{"formula": "cubic MnFe7", "sg": "Im-3m", "xc": "r²SCAN", "theoretical band gap [eV]": 0.00}
{"formula": "trigonal MnPoI6", "sg": "P-31m", "xc": "r2SCAN+U+rVV10 shifted to the HSE06 gap", "theoretical onset above band gap [eV]": 0.12, "onset of direct absorption at 10 per μm [eV]": 2.65, "direct absorption at 589 nm [per μm]": 0.00, "efficiency of an ideal solar cell 0.5 μm thick by direct absorption [%]": 12.2}
{"formula": "Ca2Cu3ZnSn4", "sg": "P-4m2", "xc": "r²SCAN", "interband ε2 (0.5 eV)": 49, "interband ε2 (0.75 eV)": 26, "interband ε2 (1 eV)": 17, "interband ε2 (1.25 eV)": 13, "interband ε2 (1.5 eV)": 16, "interband ε2 (2 eV)": 12}
{"formula": "hexagonal Tb5Ge3B", "sg": "P63/mcm", "xc": "r²SCAN", "states at the Fermi level per eV per atom of its element (Tb 5d)": 0.86, "states at the Fermi level per eV per atom of its element (Ge 4s)": 0.011, "states at the Fermi level per eV per atom of its element (Ge 4p)": 0.44, "states at the Fermi level per eV per atom of its element (B 2p)": 1.15}
{"formula": "monoclinic Y2PtGa2", "sg": "C2/m", "xc": "r²SCAN", "volume [Å³ per atom]": 21.4}
{"formula": "Sr2Cu2SbAs", "sg": "P-6m2", "xc": "r²SCAN", "states at the Fermi level [per eV per atom]": 0.036}
{"formula": "triclinic C11H16N4O", "sg": "P-1", "xc": "r2SCAN+rVV10", "mean electron effective mass [electron masses]": 3.20}
{"formula": "CaZr4N6", "sg": "Cmcm", "xc": "r²SCAN", "shear modulus [GPa]": 105, "Young's modulus [GPa]": 264, "Poisson ratio": 0.26, "density [g/cm³]": 5.67, "hydrostatic bulk modulus [GPa]": 183, "universal anisotropy index": 0.52}
{"formula": "monoclinic Zr2Bi", "sg": "C2/m", "xc": "r²SCAN", "plasma frequency [eV]": 2.49, "rms Fermi velocity [×10⁵ m/s]": 3.58, "resistivity times mean free path [×10⁻¹⁶ Ω m²]": 31.3, "lowest plasma frequency [eV]": 2.08, "highest plasma frequency [eV]": 2.72, "resistivity times mean free path along best axis [×10⁻¹⁶ Ω m²]": 26.7}
{"formula": "orthorhombic Mn2GeSe4", "sg": "Pnma", "xc": "r²SCAN", "distance to the next valence band of its spin [eV]": 0.23}
{"formula": "painite (CaAl9ZrO15(BO3))", "xc": "r²SCAN", "quadrupole coupling size (Zr) [MHz]": 43.4, "highest NQR line (Zr) [MHz]": 13.0, "field gradient Vzz (B) [×10²¹ V/m²]": 2.87, "field gradient's asymmetry (B)": 0.00, "quadrupole coupling size (B) [MHz]": 2.82, "highest NQR line (B) [MHz]": 1.41}
{"formula": "triclinic Na2Mg(SO4)2·16H2O", "sg": "P-1", "xc": "r2SCAN+rVV10", "quadrupole coupling size (Mg) [MHz]": 3.91, "highest NQR line (Mg) [MHz]": 1.17, "field gradient Vzz (S) [×10²¹ V/m²]": 0.30, "field gradient's asymmetry (S)": 0.94, "quadrupole coupling size (S) [MHz]": 0.505, "highest NQR line (S) [MHz]": 0.287}